With PBEsol, we obtain for BaIKSe (P4/mmm) a volume of 38 Å³/atom.

With r2SCAN, we obtain for Mo4Si3Ge (C2/m) a volume of 15 Å³/atom.

Calculations on MgOSr3 (Pm-3m) with LDA yield a volume of 27 Å³/atom.

Calculations on CaF6NaY (P3) with mBEEF yield a volume of 12 Å³/atom.

With PBEsol, we obtain for C2Ge6Si7Ta (Imm2) a volume of 18 Å³/atom.

Calculations on BeGeN2 (I-42d) (-0.8% biaxial strain in the (100) plane) with PET-MAD-S 1.6 (machine-learned potential) yield a volume of 9 Å³/atom.

Calculations on InAl3P2SbAs (Amm2) with rVV10 yield a volume of 25 Å³/atom.

Calculations on Ca2IrB (R3m) with r2SCAN yield a volume of 23 Å³/atom.